Computed values

At the DFT (r2SCAN) level, Hf$_{2}$N$_{2}$S in I4/mmm, #139 shows a formation energy of -1.82 eV/atom.
According to r²SCAN+D3(BJ), B$_{2}$S$_{2}$Te$_{9}$ in C2, #5 has a formation energy of 0.22 eV/atom.
At the DFT (r2SCAN) level, ordered GaAs$_{0.8}$Sb$_{0.2}$ in I$\bar{4}$m2, #119 shows a formation energy of -0.39 eV/atom.
At the LAK level, Ga2SbTe4 in I4/m (remark: doubtful: it includes the strain energy of another functional's geometry) shows a formation energy of -0.16 eV/atom.